rev-vdW-DF2//r2SCAN+rVV10 run on methylated amorphous SiO₂ with 2.8 × 10¹⁴ Si-CH₃/cm² and 1.4 × 10¹⁴ OH/cm² (SiOCH model), acetone adsorbed, A = 1.45 nm² per cell (remark: not checked against measurements; one patch of a glass that a learned potential made; the slab may have a lower form) finished: ΔE_ads for the molecularly adsorbed state (negative = stable) = -0.79 eV